First-principles data

At the PBE+U level, Cr₂BiNa₃O₆ (space group #12) shows a formation energy from the elements of -2.0 eV/atom.